First-principles data

We ran r2SCAN meta-GGA on WTeO6 (P4/mmm) (at 15 GPa) and found that its ΔV/V0 is -5.511 %.